A15 Mo₃Al (space group Pm-3n), In_Al, 6.25% In doping
functional: r²SCAN+rVV10
electronic density of states near the Fermi level (within about 0.4 eV): 0.434 states/eV per atom

tantalum silicide (TaSi₂) (space group P3₁12), Rh_Si, 1 in every 18 substituted
functional: OFR2
electronic density of states near the Fermi level (within about 0.4 eV): 0.357 states/eV per atom

intermetallic Pt₇Ag₆ (space group R-3m)
functional: vdW-DF-cx
electronic density of states near the Fermi level (within about 0.4 eV): 0.520 states/eV per atom

yttrium cobalt telluride (Y₇Co₂Te₂) (space group Imm2), Se_Te (8-fold site), 1 in every 6 substituted
functional: DFT-HSE06
electronic density of states near the Fermi level (within about 0.4 eV): 0.623 states/eV per atom

intermetallic Fe₂Co₅Ni₅ (space group C2/m)
functional: DFT-r2SCAN
electronic density of states near the Fermi level (within about 0.4 eV): 0.806 states/eV per atom
spin polarization near the Fermi level: -67.04 %
largest local magnetic moment (spin contribution): 2.986 μ_B

Hf₂ZrRhAu₂Al₃ (space group Amm2), Sc_Zr, 1 in every 4 substituted
functional: rMS-RPBEl
electronic density of states near the Fermi level (within about 0.4 eV): 0.543 states/eV per atom

ZrTiSe₃Te (space group Pm), As_Te (next to 2 Ti and 1 Zr), 1 in every 4 substituted
functional: TM
electronic density of states near the Fermi level (within about 0.4 eV): 0.318 states/eV per atom

scandium iron silicide (Sc₂Fe₃Si) (space group P6₃/mmc)
functional: DFT-HSE06
electronic density of states near the Fermi level (within about 0.4 eV): 0.384 states/eV per atom
spin polarization near the Fermi level: -35.31 %
largest local magnetic moment (spin contribution): 3.012 μ_B